According to harmonic transition-state theory on rev-vdW-DF2, the reaction Ru(cymene)(chd)* → Ru(cymene)* + chd* on Ru(0001) precovered with 5.0 H per nm² (1.59 nm² cell, chd: 1,3-cyclohexadiene, cymene: p-cymene) (remark: this method missed its lab check on clean surfaces' barriers; the search may have missed a lower arrangement of the layer; the path may rise further; only an estimate, as no saddle converged; may be too fast, as any rise to the separated fragments isn't counted) has a log₁₀ of the forward rate constant kf (s⁻¹) at 200 °C of 1.4, a log₁₀ of the forward rate constant kf (s⁻¹) at 300 °C of 3.4 and a log₁₀ of the forward rate constant kf (s⁻¹) at 400 °C of 4.8.
At the harmonic transition-state theory on RPBE//rev-vdW-DF2 level, CNH2(ads) → CNH(ads) + H(ads) on the Mo(110) surface shows a log₁₀ of the forward rate constant kf (s⁻¹) at 200 °C of 2.3, a log₁₀ of the forward rate constant kf (s⁻¹) at 300 °C of 4.2, a log₁₀ of the forward rate constant kf (s⁻¹) at 400 °C of 5.6 and a base-10 logarithm of the per-site reverse rate constant in s⁻¹ at 300 °C and unit coverages of -1.4.
According to harmonic transition-state theory on rev-vdW-DF2, c-[CCH2CH2CH(O)CHCH2CH2CH]* + O* → c-[CCH(O)CH2CH2CCHCH2CH2]* + OH* on Rh(211) (remark: this method missed its lab check on barriers) has a base-10 logarithm of the per-site forward rate constant in s⁻¹ at 200 °C and unit coverages of -2.1, a base-10 logarithm of the per-site forward rate constant in s⁻¹ at 300 °C and unit coverages of 0.6, a base-10 logarithm of the per-site forward rate constant in s⁻¹ at 400 °C and unit coverages of 2.5 and a base-10 logarithm of the per-site reverse rate constant in s⁻¹ at 300 °C and unit coverages of -3.3.